Computed values

OFR2 run on LaN2 [I4/mmm] finished: average DOS within approximately ±0.2 eV of the Fermi level = 0.641 states/eV per atom, average Fermi velocity = 4.615 10⁵ m/s